First-principles data

Within MACE-MPA-0+D3(BJ) (machine-learned potential), orthorhombic NaTaO3 in Pnma is found to have an energy relative to the Fd-3m structure of -122.8 meV/atom.
1T-HfS2 in P-3m1 was studied in rev-vdW-DF2, where its energy relative to the Fd-3m structure equals -10.26 meV/atom.
rutile SnO₂ in P4₂/mnm, no. 136 was studied in rigid-ion Morse (force field), where its energy relative to the Fd-3m structure equals -516.8 meV/atom.
low quartz (SiO₂) was studied in SevenNet-0 (machine-learned potential), where its energy relative to the Fd-3m structure equals -3.62 meV/atom.